Crystal; Space group; System; Theory; Remark; Result
BH₃ on F/Ir(211) at an F precoverage of 14.6 atoms/nm²; -; supercell area of 1.09 nm²; r2SCAN+rVV10//rev-vdW-DF2; "the same calculation in rev-vdW-DF2 missed its lab check on clean surfaces; the layer rearranges into a higher form than its reference, and a lower one may exist; the layer has a lower arrangement that the search missed"; surface binding energy of the adsorbate, Eb (negative if bound) -2.32 eV
hydroxyl-covered hexagonal La₂O₃(0001) bearing 10.0 OH groups per square nanometer; -; "C atom (in C9H24HfN3; bonded to 3 H and C; one of 3 alike) of the adsorbed product of the step O-H* + Hf(NEtMe)4 → O-Hf(NEtMe)3* + HNEtMe, adsorbate coverage of 0.83 per nm²"; HSE06 ΔSCF on r2SCAN+rVV10 geometries; "its lab check passed, but had no case like this; one of several forms of this termination; the surface is metastable, as it has a lower form; the product may have lower forms; a little less sure, as it converged slowly"; BE(C 1s) relative to E_vac of the surface prior to adsorption (single-line experimental calibration) 288.89 eV
4H-SiC(0001) with one hydrogen atom on every top Si atom; -; reaction Si-H* + InMe3 → Si-InMe2* + CH4 (ligand exchange on a hydrogen-ended surface), cell area 0.98 nm²; transition-state theory on rev-vdW-DF2//r2SCAN+rVV10; "not checked against measurements; on the hexagonally stacked one of this polytype's two terraces"; "base-10 logarithm of the forward reaction rate constant (s⁻¹) from the adsorbed complex at 300 °C -1.5; base-10 logarithm of the forward reaction rate constant (s⁻¹) from the adsorbed complex at 400 °C 0.5"
Ru2Al3; I4/mmm; Mo migration by the vacancy mechanism, on Ru's site, paired with a vacancy of Ru; RPBE on r2SCAN geometries; not checked against measurements; impurity–vacancy binding energy (positive if attractive) 0.25 eV
the gas-phase ion-pair formation e⁻ + Ti(MeCp)H3 → Ti(MeCp)H2⁺ (rearranged) + H⁻ + e⁻; -; -; PBE0-D3(BJ)//ωB97X-D3(BJ); not checked against measurements; thermochemical threshold at 0 K 7.87 eV
clean Si(001)-2×1, strained by −3.0% in its plane; -; neutral Te atom on Si's site, 2.22 nm² cell; RPBE//r2SCAN+rVV10; "r2SCAN+rVV10 missed its lab check; includes a rearrangement of the surface; its electronic state is in doubt; may include the trapping of the dopant's carrier"; ΔE_seg (L9 → L3, sub-dimer-row site), <0 favourable -0.80 eV
ZnF2(110) with one added ZnF2 unit; -; reaction ZnBr* + F* + SiBr4(g) → ZnBr2* + SiFBr3(g) at the added Zn atom (originally bonded to 5 F), 1.65 nm² cell; RPBE//r2SCAN+rVV10; not checked against measurements; reaction energy ΔE for taking up the ligand -0.76 eV
non-crystalline In–Ga–Zn oxide with [In]:[Ga]:[Zn] = 2:1:3; -; "O atom (bonded to 2 In, 1 Ga and 1 Zn; 2.35 Å from the defect) at interstitial H (charge -1; as a hydroxyl; nearest metals In at 2.5 Å, In at 2.5 Å, Zn at 2.9 Å, In at 2.9 Å and Zn at 3.0 Å)"; LAK on r2SCAN geometries; "such values missed their lab check; a learned potential made the glass; metals trap two of the electrons, and in HSE06 such forms are almost never as stable as charge +1; includes a lasting rearrangement of the glass; the sign means little, as η is near 1"; ¹⁷O QCC (C_Q) 2.43 MHz
(0001)-oriented beta-Si₃N₄ with surface concentrations of 6.0 NH₂/nm2 and 6.0 NH/nm2; -; "reaction N-SiH(NH2)2* + NH3 → N-Si(NH2)3* + H2 (co-reactant's ligand exchange; following N-H* + SiH2Cl2 → N-SiH2Cl* + HCl and then N-SiH2Cl* + NH3 → N-SiH2(NH2)* + HCl and then N-SiH2(NH2)* + NH3 → N-SiH(NH2)2* + H2; the grafted Si is bonded to one NH of the surface), cell area 1.50 nm²"; HSE06-D3(BJ)//r2SCAN+rVV10; -; "computed pre-reaction bandgap of the thin slab with surface states included 4.31 eV; highest occupied level of the slab relative to the vacuum level before the reaction -5.19 eV; vacuum-aligned lowest empty level of the slab before the surface reaction -0.89 eV; computed HOMO–LUMO gap of the thin slab at the TS (including surface states) 3.73 eV; computed post-reaction bandgap of the thin slab with surface states included and any volatile product desorbed 4.12 eV; E_HOMO − E_vac of the slab after the reaction step with any gaseous product removed -5.03 eV"
amorphous form of Ga₂O₃; -; Ga atom (bonded to 5 O at 1.90 to 2.10 Å), melt-quench model no. 7, without defects; r2SCAN with semicore states; "such values missed their lab check; a learned potential made the glass"; ⁷¹Ga quadrupolar coupling constant C_Q 20.6 MHz
non-crystalline In–Ga–Zn oxide with [In]:[Ga]:[Zn] = 10:1:1; -; "In atom (with a share of the trapped electrons; neighbours O at 2.14, 2.14, 2.17 and 2.20 Å; nearest metal Ga at 2.76 Å; 1.41 Å from the defect) at an O vacancy (charge 0; the missing O was bonded to 2 In, 1 Ga and 1 Zn; nearest metals In at 1.4 Å, Ga at 1.7 Å, In at 2.5 Å, Zn at 2.6 Å and In at 3.5 Å)"; r2SCAN ΔSCF; "not checked against measurements; a learned potential made the glass"; In 3d core-level shift (CLS) from the mean In binding energy in the pristine film -0.63 eV
C; Fd-3m; S on C's site next to interstitial H, in its lowest form at each charge; HSE06 hybrid DFT; -; "change in defect formation energy at -1.5% volumetric strain under hydrostatic deformation, charge state -1, Fermi level at the VBM 500 meV; change in defect formation energy at +1.5% volumetric strain under hydrostatic deformation, charge state -1, Fermi level at the VBM -491 meV; formation enthalpy change of the defect in charge state -1 with uniaxial loading along [110] to -1% strain, preferred orientation, Fermi energy at the valence-band edge 47 meV; formation enthalpy change of the defect in charge state -1 with uniaxial loading along [110] to +1% strain, preferred orientation, Fermi energy at the valence-band edge -667 meV"
self-trapped holes (a peroxide at charge +2) in amorphous In-Ga-Zn oxide (In:Ga:Zn = 2:3:1); -; mean over sites at the top of the valence band; HSE06 hybrid DFT; "a learned potential made the glass; not checked against measurements, and a related check on crystals missed"; (2+/0) defect level above the top of the valence band 0.98 eV
amorphous Ga-Zn-O with Ga:Zn = 2:1; -; O atom (bonded to 3 Ga at 1.86 to 1.88 Å) (the highest in coupling of 3 such), melt-quench model no. 8, without defects; r2SCAN with semicore states; "such values missed their lab check; a learned potential made the glass"; ¹⁷O QCC (C_Q) 5.98 MHz
hydroxylated α-Al2O3(0001), with 15.3 bridging OH per nm²; -; "C atom (in a molecule with no bond to the surface; bonded to 2 H, C and Si) of intact adsorbed (3-aminopropyl)triethoxysilane, coverage 0.73 per nm²"; HSE06 ΔSCF on r2SCAN+rVV10 geometries; not checked against measurements; core-level C 1s binding-energy shift (relative to C bonded to 2 H, C and Si in gaseous APTES) -0.47 eV
bare MgO(100) surface; -; "F atom (in C4F5; bonded to C; F-C 1.31 Å; one of 2 alike) of reacted hexafluorobutadiene (split into C4F5 (on Mg and O) and F (on Mg)), adsorbate coverage of 0.71 per nm²"; HSE06 ΔSCF on r2SCAN+rVV10 geometries; "its lab check passed, but had no case like this; other products may be lower"; BE(F 1s) relative to E_vac of the surface prior to adsorption (single-line experimental calibration) 693.21 eV